Simulation summary

| formula | case | theory | remark | transition-state Bader charge of the reacting W atom [e] | transition-state Bader charge of the reacting Mo atom [e] | transition-state Bader charge of the reacting N atom [e] |
|---|---|---|---|---|---|---|
| clean W(110) | reaction Mo(NtBu)2(NMe2)2 → Mo(NtBu)2(NMe2)* + NMe2* (Mo(NtBu)2(NMe2)2 = bis(tert-butylimido)bis(dimethylamido)molybdenum) at a full inhibitor layer of acetylacetone (enol) (bound by Hacac → C5H7O2* + ½ H2; 2.7 per nm²), less one molecule per cell,, cell footprint 1.48 nm² | r²SCAN+rVV10 | its electronic state is in doubt | 0.33 | 1.91 | -1.15 |